Calculations on Lu2Fe2O7 (space group Fd-3m) with r2SCAN+U yield an EFG Vzz (Lu) of -27.9 ×10²¹ V/m², a quadrupole asymmetry parameter for lutetium of 0.00, an absolute value of the nuclear quadrupole coupling constant of lutetium of 2353 MHz, a maximum lutetium nuclear quadrupole resonance (NQR) frequency of 504 MHz, an EFG Vzz (Fe) of 3.12 ×10²¹ V/m² and a quadrupole asymmetry parameter for iron of 0.00.
Calculations on trigonal kalsilite (AlKO₄Si) with r²SCAN yield an energy offset between the first and second valence bands of 0.00 eV.